Relaxed structures from a DFT study of Ga on As's site at the Ga core of the Lomer edge dislocation in GaAs (F-43m)

They can include metastable forms and reference structures, such as a clean host or a free molecule. Learned potentials proposed many of the starting structures, and made any amorphous part.

The defect in the dipole's cell (As279Ga281, charge +1, net moment 1 μB), relaxed in r2SCAN:
560
Lattice="19.9079 -20.1493 -2.0116 19.9108 20.1493 1.9971 0 0 16.0337" pbc="T T T"
Ga 19.939 -18.01 -0.01
As 22.044 -16.58 -0.014
As 18.068 -16.511 -0.008
Ga 20.442 -12.256 -0.01
Ga 24.44 -12.304 -0.015
Ga 16.542 -12.135 -0.007
Ga 12.63 -11.974 -0.005
As 26.516 -10.899 -0.013
As 18.534 -10.756 -0.008
As 22.461 -10.828 -0.012
As 10.614 -10.668 -0.004
As 14.633 -10.668 -0.006
Ga 8.618 -6.675 -0.003
Ga 12.593 -6.649 -0.004
Ga 16.503 -6.563 -0.006
Ga 20.377 -6.483 -0.009
Ga 24.384 -6.477 -0.011
Ga 28.469 -6.385 -0.012
Ga 32.575 -6.383 -0.012
As 10.589 -5.34 -0.003
As 6.717 -5.221 -0.003
As 14.508 -5.214 -0.005
As 18.363 -5.041 -0.008
As 22.325 -5.033 -0.009
As 26.359 -4.981 -0.011
As 34.682 -4.98 -0.013
As 30.521 -4.859 -0.012
Ga 9.584 -1.334 -0.003
Ga 12.006 -1.228 -0.004
Ga 5.481 -0.884 -0.003
Ga 1.485 -0.761 -0.002
Ga 15.73 -0.82 -0.006
Ga 19.716 -0.746 -0.008
Ga 23.74 -0.701 -0.009
Ga 37.295 -0.703 -0.015
Ga 27.823 -0.621 -0.011
Ga 33.219 -0.622 -0.013
As 19.541 -19.406 1.996
Ga 22.258 -15.156 1.989
Ga 18.288 -15.095 1.996
As 24.362 -13.773 1.979
As 20.332 -13.68 1.993
As 16.474 -13.513 1.998
Ga 18.533 -9.363 1.996
Ga 22.462 -9.38 1.992
Ga 26.504 -9.405 1.991
Ga 10.613 -9.326 1.999
Ga 14.622 -9.319 1.997
As 8.602 -8.012 2.001
As 12.614 -7.998 1.995
As 16.581 -7.931 1.997
As 20.478 -7.908 1.995
As 24.468 -7.939 1.993
As 28.511 -7.884 1.992
Ga 10.59 -3.977 1.975
Ga 14.408 -3.862 2.004
Ga 6.802 -3.848 1.987
Ga 18.176 -3.63 1.998
Ga 22.141 -3.602 1.996
Ga 26.225 -3.525 1.994
Ga 34.814 -3.525 1.992
Ga 30.52 -3.365 1.993
As 12.453 -2.508 2.021
As 8.726 -2.422 2.005
As 5.042 -2.245 2.007
As 16.127 -2.211 2.001
As 20.061 -2.151 1.997
As 24.066 -2.12 1.995
As 36.97 -2.122 1.991
As 28.224 -2.025 1.994
As 32.816 -2.025 1.992
Ga 8.35 1.885 1.993
Ga 13.088 1.931 2.017
Ga 4.038 2.059 1.986
Ga 17.203 2.102 2
Ga 21.204 2.146 1.996
Ga 25.135 2.206 1.996
Ga 35.917 2.206 1.99
Ga 28.793 2.684 1.994
Ga 32.259 2.684 1.992
As 10.687 3.133 2.014
As 6.278 3.375 1.965
As 15.022 3.479 2.003
As 19.114 3.589 1.998
As 23.077 3.64 1.996
As 26.772 3.936 1.994
As 34.28 3.937 1.992
As 30.526 4.281 1.993
Ga 8.608 7.707 1.996
Ga 12.642 7.724 2.002
Ga 16.714 7.866 1.999
Ga 20.705 7.902 1.997
Ga 24.597 8.01 1.995
Ga 28.511 8.174 1.994
As 10.619 9.236 1.999
As 14.635 9.266 1.999
As 18.689 9.335 1.998
As 22.612 9.4 1.995
As 26.503 9.474 1.994
Ga 24.626 13.589 1.994
Ga 16.752 13.675 1.998
Ga 20.753 13.662 1.997
As 18.807 15.115 1.997
As 22.758 15.1 1.996
Ga 19.94 -18.006 4
As 22.039 -16.572 3.998
As 18.067 -16.509 4.001
Ga 20.441 -12.257 3.998
Ga 24.443 -12.308 3.99
Ga 16.542 -12.135 4.001
Ga 12.63 -11.973 4.003
As 26.514 -10.898 3.995
As 18.534 -10.756 4
As 22.462 -10.832 3.993
As 10.615 -10.665 4.004
As 14.633 -10.667 4
Ga 8.623 -6.665 3.999
Ga 12.583 -6.641 3.988
Ga 16.505 -6.565 4.002
Ga 20.378 -6.486 4
Ga 24.384 -6.478 3.998
Ga 28.468 -6.386 3.997
Ga 32.575 -6.384 3.997
As 10.588 -5.321 3.986
As 6.724 -5.208 3.998
As 14.51 -5.22 4.006
As 18.365 -5.042 4.002
As 22.325 -5.034 4
As 26.359 -4.981 3.998
As 34.683 -4.98 3.996
As 30.521 -4.86 3.997
Ga 9.411 -1.204 4.039
Ga 11.846 -1.216 4.018
Ga 1.518 -0.753 4.006
Ga 5.523 -0.84 3.993
Ga 15.7 -0.82 4.006
Ga 19.707 -0.745 4.002
Ga 23.737 -0.701 4
Ga 37.309 -0.702 3.994
Ga 27.823 -0.621 3.998
Ga 33.224 -0.621 3.996
As 7.739 0.533 4
As 13.504 0.535 4.009
As 3.659 0.685 4.006
As 17.571 0.697 4.003
As 21.597 0.745 4.001
As 25.628 0.818 4
As 35.421 0.819 3.994
As 29.282 1.346 3.998
As 31.768 1.347 3.997
Ga 10.644 4.653 4.021
Ga 6.426 4.866 3.986
Ga 14.847 4.918 4.008
Ga 18.895 5.011 4.003
Ga 22.857 5.055 4.001
Ga 26.682 5.309 3.999
Ga 34.372 5.309 3.996
Ga 30.527 5.58 3.997
As 8.59 6.197 3.999
As 12.671 6.223 4.009
As 16.806 6.416 4.005
As 20.821 6.481 4.002
As 24.669 6.635 3.999
As 28.518 6.841 3.998
As 32.535 6.842 3.996
Ga 10.617 10.741 4.004
Ga 14.64 10.754 4.004
Ga 18.681 10.778 4.003
Ga 22.607 10.792 4
Ga 26.51 10.819 3.998
As 16.673 12.217 4.003
As 20.661 12.244 4.002
As 24.561 12.221 3.999
As 12.627 12.269 4.004
Ga 18.984 16.544 4.003
Ga 22.929 16.492 4.015
As 21.058 17.988 4.003
As 19.544 -19.405 6.005
Ga 22.253 -15.151 6.003
Ga 18.284 -15.092 6.006
As 24.346 -13.752 6.002
As 20.327 -13.677 6.004
As 16.471 -13.509 6.008
Ga 18.534 -9.364 6.005
Ga 22.466 -9.387 6.002
Ga 26.503 -9.407 6.002
Ga 10.615 -9.321 6.006
Ga 14.618 -9.315 6
As 8.605 -8.004 6.005
As 12.613 -7.99 5.996
As 16.581 -7.932 6.006
As 20.481 -7.913 6.004
As 24.468 -7.941 6.002
As 28.511 -7.885 6.001
Ga 10.614 -4.019 6.012
Ga 6.835 -3.856 6.009
Ga 14.397 -3.856 6.008
Ga 18.174 -3.629 6.006
Ga 22.14 -3.602 6.004
Ga 26.225 -3.525 6.002
Ga 34.821 -3.524 6
Ga 30.522 -3.365 6.001
As 8.787 -2.507 6.017
As 12.444 -2.51 6.01
As 5.108 -2.216 6.01
As 16.124 -2.213 6.008
As 20.059 -2.151 6.005
As 24.065 -2.121 6.004
As 36.981 -2.12 5.999
As 28.225 -2.025 6.002
As 32.821 -2.025 6
Ga 8.195 1.921 6.015
Ga 13.064 1.917 6.012
Ga 4.045 2.088 6.009
Ga 17.192 2.101 6.006
Ga 21.2 2.146 6.005
Ga 25.134 2.206 6.004
Ga 35.918 2.207 5.998
Ga 28.793 2.684 6.002
Ga 32.259 2.685 6.001
As 10.628 3.108 6.009
As 6.239 3.452 6.007
As 15.004 3.47 6.008
As 19.107 3.587 6.006
As 23.074 3.639 6.005
As 26.772 3.936 6.003
As 34.28 3.938 6.001
As 30.526 4.282 6.002
Ga 8.603 7.709 6.006
Ga 12.642 7.724 6.012
Ga 16.714 7.867 6.009
Ga 20.706 7.902 6.006
Ga 24.598 8.011 6.004
Ga 28.512 8.175 6.002
As 10.617 9.235 6.008
As 14.635 9.267 6.01
As 18.69 9.336 6.008
As 22.613 9.4 6.004
As 26.504 9.476 6.003
Ga 24.636 13.594 5.999
Ga 16.754 13.676 6.008
Ga 20.752 13.659 6.011
As 18.809 15.116 6.008
As 22.76 15.094 6.016
Ga 19.94 -18.006 8.01
As 22.039 -16.572 8.009
As 18.067 -16.509 8.009
Ga 20.44 -12.257 8.01
Ga 24.443 -12.307 8.014
Ga 16.536 -12.128 8.011
Ga 12.629 -11.969 8.012
As 26.514 -10.898 8.009
As 18.533 -10.756 8.01
As 22.462 -10.832 8.012
As 10.615 -10.659 8.013
As 14.627 -10.656 8.012
Ga 8.63 -6.668 8.014
Ga 12.6 -6.665 8.012
Ga 16.504 -6.562 8.01
Ga 20.379 -6.486 8.007
Ga 24.384 -6.478 8.007
Ga 28.469 -6.386 8.006
Ga 32.577 -6.383 8.004
As 10.612 -5.356 8.014
As 6.725 -5.218 8.014
As 14.508 -5.219 8.011
As 18.366 -5.043 8.009
As 22.326 -5.035 8.008
As 26.36 -4.981 8.006
As 34.687 -4.979 8.004
As 30.523 -4.86 8.005
Ga 9.406 -1.222 8.013
Ga 11.84 -1.227 8.012
Ga 5.541 -0.824 8.014
Ga 15.694 -0.82 8.01
Ga 1.526 -0.747 8.015
Ga 19.704 -0.745 8.009
Ga 23.736 -0.701 8.008
Ga 37.313 -0.701 8.003
Ga 27.822 -0.622 8.006
Ga 33.226 -0.621 8.004
As 7.745 0.525 8.012
As 13.495 0.531 8.011
As 3.666 0.69 8.015
As 17.567 0.696 8.009
As 21.595 0.745 8.008
As 25.627 0.817 8.008
As 35.423 0.819 8.002
As 29.283 1.345 8.006
As 31.769 1.347 8.005
Ga 10.625 4.636 8.013
Ga 6.407 4.907 8.013
Ga 14.839 4.913 8.011
Ga 18.892 5.01 8.01
Ga 22.856 5.056 8.009
Ga 26.683 5.31 8.007
Ga 34.37 5.311 8.005
Ga 30.527 5.582 8.006
As 8.585 6.205 8.013
As 12.658 6.213 8.012
As 16.801 6.412 8.01
As 20.82 6.48 8.01
As 24.669 6.635 8.008
As 28.518 6.844 8.007
As 32.534 6.845 8.005
Ga 10.615 10.74 8.013
Ga 14.642 10.756 8.012
Ga 18.682 10.778 8.013
Ga 22.612 10.794 8.007
Ga 26.515 10.823 8.005
As 16.675 12.218 8.012
As 20.663 12.243 8.014
As 24.566 12.225 8.004
As 12.626 12.268 8.012
Ga 18.998 16.548 8.01
Ga 22.965 16.519 8.009
As 21.08 17.997 8.01
As 19.541 -19.407 10.013
Ga 22.258 -15.155 10.017
Ga 18.286 -15.092 10.013
As 24.362 -13.773 10.025
As 20.331 -13.68 10.014
As 16.472 -13.51 10.014
Ga 18.533 -9.363 10.014
Ga 22.462 -9.38 10.013
Ga 26.504 -9.405 10.013
Ga 10.614 -9.321 10.02
Ga 14.617 -9.315 10.022
As 8.605 -8.004 10.022
As 12.612 -7.989 10.029
As 16.58 -7.931 10.014
As 20.477 -7.909 10.013
As 24.468 -7.939 10.012
As 28.512 -7.884 10.01
Ga 10.616 -4.019 10.015
Ga 6.836 -3.856 10.018
Ga 14.397 -3.856 10.014
Ga 18.174 -3.63 10.012
Ga 22.14 -3.602 10.012
Ga 26.225 -3.525 10.01
Ga 34.821 -3.524 10.008
Ga 30.523 -3.365 10.009
As 8.788 -2.508 10.008
As 12.444 -2.51 10.015
As 5.108 -2.217 10.017
As 16.124 -2.214 10.012
As 20.059 -2.151 10.013
As 24.065 -2.121 10.011
As 36.981 -2.12 10.006
As 28.225 -2.025 10.01
As 32.821 -2.025 10.008
Ga 8.195 1.921 10.011
Ga 13.064 1.917 10.011
Ga 4.045 2.088 10.021
Ga 17.192 2.1 10.012
Ga 21.2 2.146 10.012
Ga 25.134 2.206 10.012
Ga 35.918 2.208 10.007
Ga 28.794 2.684 10.01
Ga 32.259 2.685 10.009
As 10.628 3.107 10.016
As 6.24 3.452 10.018
As 15.004 3.47 10.014
As 19.107 3.586 10.013
As 23.074 3.639 10.013
As 26.772 3.936 10.01
As 34.28 3.938 10.008
As 30.526 4.282 10.009
Ga 8.602 7.708 10.02
Ga 12.641 7.723 10.012
Ga 16.713 7.865 10.013
Ga 20.708 7.904 10.013
Ga 24.601 8.014 10.011
Ga 28.513 8.179 10.01
As 10.617 9.235 10.018
As 14.635 9.266 10.014
As 18.689 9.333 10.014
As 22.615 9.403 10.012
As 26.507 9.481 10.011
Ga 24.639 13.59 10.011
Ga 16.758 13.678 10.015
Ga 20.764 13.67 10.013
As 18.815 15.119 10.014
As 22.778 15.109 10.012
Ga 19.938 -18.009 12.019
As 22.044 -16.58 12.019
As 18.067 -16.51 12.016
Ga 20.441 -12.255 12.017
Ga 24.44 -12.304 12.019
Ga 16.542 -12.135 12.02
Ga 12.63 -11.973 12.021
As 26.516 -10.899 12.016
As 18.534 -10.755 12.018
As 22.461 -10.828 12.017
As 10.615 -10.666 12.022
As 14.633 -10.667 12.022
Ga 8.624 -6.665 12.029
Ga 12.583 -6.641 12.037
Ga 16.504 -6.565 12.018
Ga 20.377 -6.483 12.017
Ga 24.384 -6.477 12.015
Ga 28.469 -6.385 12.014
Ga 32.576 -6.383 12.012
As 10.587 -5.32 12.041
As 6.724 -5.208 12.029
As 14.51 -5.22 12.017
As 18.363 -5.041 12.017
As 22.325 -5.034 12.016
As 26.359 -4.981 12.014
As 34.684 -4.98 12.012
As 30.522 -4.859 12.013
Ga 9.413 -1.205 11.988
Ga 11.848 -1.216 12.007
Ga 1.518 -0.753 12.025
Ga 5.523 -0.841 12.034
Ga 15.7 -0.82 12.014
Ga 19.707 -0.745 12.016
Ga 23.737 -0.701 12.015
Ga 37.309 -0.702 12.011
Ga 27.823 -0.622 12.014
Ga 33.224 -0.621 12.012
As 7.74 0.53 12.023
As 13.505 0.535 12.014
As 3.66 0.684 12.024
As 17.572 0.697 12.016
As 21.597 0.745 12.016
As 25.628 0.818 12.016
As 35.421 0.819 12.01
As 29.282 1.346 12.014
As 31.768 1.347 12.013
Ga 10.644 4.653 12.005
Ga 6.425 4.866 12.039
Ga 14.847 4.917 12.014
Ga 18.895 5.011 12.016
Ga 22.858 5.056 12.016
Ga 26.683 5.31 12.014
Ga 34.371 5.311 12.012
Ga 30.527 5.582 12.013
As 8.59 6.197 12.027
As 12.671 6.223 12.015
As 16.806 6.415 12.017
As 20.822 6.481 12.016
As 24.67 6.636 12.014
As 28.519 6.844 12.014
As 32.535 6.845 12.012
Ga 10.617 10.741 12.021
Ga 14.641 10.754 12.018
Ga 18.682 10.777 12.016
Ga 22.612 10.794 12.017
Ga 26.515 10.823 12.017
As 16.674 12.217 12.018
As 20.663 12.242 12.012
As 24.566 12.225 12.018
As 12.627 12.268 12.02
Ga 18.998 16.548 12.018
Ga 22.965 16.519 12.016
As 21.08 17.997 12.016
As 19.517 -19.408 14.021
Ga 22.257 -15.154 14.02
Ga 18.287 -15.095 14.021
As 24.358 -13.767 14.019
As 20.33 -13.68 14.02
As 16.474 -13.513 14.023
Ga 18.533 -9.362 14.022
Ga 22.462 -9.379 14.019
Ga 26.504 -9.405 14.018
Ga 10.613 -9.326 14.027
Ga 14.622 -9.319 14.025
As 8.602 -8.012 14.027
As 12.614 -7.998 14.03
As 16.58 -7.93 14.023
As 20.478 -7.908 14.021
As 24.469 -7.939 14.019
As 28.512 -7.884 14.018
Ga 14.409 -3.862 14.019
Ga 6.804 -3.848 14.04
Ga 18.175 -3.63 14.021
Ga 22.141 -3.602 14.02
Ga 26.225 -3.525 14.019
Ga 34.814 -3.525 14.016
Ga 30.521 -3.365 14.017
As 12.455 -2.508 14.004
As 8.728 -2.421 14.023
As 5.043 -2.246 14.021
As 16.127 -2.21 14.02
As 20.061 -2.151 14.021
As 24.066 -2.121 14.02
As 36.97 -2.122 14.014
As 28.224 -2.025 14.019
As 32.816 -2.025 14.016
Ga 8.349 1.886 14.028
Ga 13.089 1.93 14.006
Ga 4.038 2.059 14.043
Ga 17.203 2.102 14.019
Ga 21.205 2.146 14.02
Ga 25.136 2.206 14.02
Ga 35.916 2.207 14.015
Ga 28.794 2.684 14.018
Ga 32.259 2.684 14.017
As 10.688 3.132 14.012
As 15.023 3.479 14.02
As 19.115 3.589 14.021
As 23.077 3.64 14.02
As 26.773 3.937 14.018
As 34.28 3.938 14.016
As 30.526 4.282 14.017
Ga 8.608 7.707 14.03
Ga 12.642 7.723 14.023
Ga 16.714 7.866 14.022
Ga 20.706 7.902 14.021
Ga 24.598 8.011 14.019
Ga 28.512 8.175 14.019
As 10.619 9.236 14.026
As 14.635 9.266 14.023
As 18.69 9.335 14.022
As 22.613 9.4 14.02
As 26.504 9.476 14.019
Ga 24.636 13.594 14.024
Ga 16.753 13.675 14.022
Ga 20.752 13.659 14.015
As 18.808 15.115 14.02
As 22.76 15.094 14.008
Ga 10.592 -3.978 14.053
As 6.279 3.375 14.06
Ga 7.564 0.467 16.03
As 13.559 0.581 16.029
As 3.609 0.651 16.031
As 17.59 0.704 16.026
As 21.603 0.746 16.025
As 25.63 0.818 16.025
As 35.411 0.821 16.019
As 29.281 1.347 16.022
As 31.766 1.348 16.021
Ga 10.649 4.649 16.03
Ga 6.412 4.871 16.03
Ga 14.848 4.915 16.028
Ga 18.895 5.01 16.026
Ga 22.857 5.055 16.025
Ga 26.682 5.308 16.023
Ga 34.371 5.309 16.021
Ga 30.527 5.58 16.022
As 8.589 6.192 16.03
As 12.671 6.222 16.029
As 16.807 6.415 16.027
As 20.821 6.48 16.026
As 24.669 6.635 16.024
As 28.518 6.841 16.023
As 32.535 6.842 16.021
Ga 10.618 10.742 16.029
Ga 14.64 10.754 16.028
Ga 18.681 10.778 16.026
Ga 22.607 10.792 16.024
Ga 26.51 10.819 16.024
As 16.673 12.217 16.027
As 20.661 12.244 16.024
As 24.561 12.221 16.024
As 12.627 12.269 16.029
Ga 18.984 16.544 16.025
Ga 22.929 16.491 16.01
As 21.058 17.987 16.022
